DFT results

Calculations on Cd3MgTe4 (#9) with LDA (remark: doubtful: it includes the strain energy of another functional's geometry) yield an energy relative to the Pm order of -0.146 meV/atom.